First-principles data

[r²SCAN] Ni3Au2Zn4 (C2/m, #12): electron occupation of the 3d subshell per nickel atom = 9.1, centroid of the occupied Ni 3d PDOS (E_F = 0) = -1.40 eV, electron occupation of the 5d subshell per gold atom = 9.7, centroid of the occupied Au 5d PDOS (E_F = 0) = -5.45 eV, electron occupation of the 3d subshell per zinc atom = 10, centroid of the occupied Zn 3d PDOS (E_F = 0) = -7.66 eV
[r²SCAN] PtGeTe (P2_13, #198): Pugh's ratio B/G = 1.63, longitudinal speed of sound = 4.58 km s⁻¹, transverse speed of sound = 2.66 km s⁻¹, average elastic wave velocity v_m = 2.95 km s⁻¹, T_D = 319 K, glass limit of κ_lat = 0.73 W m-1 K-1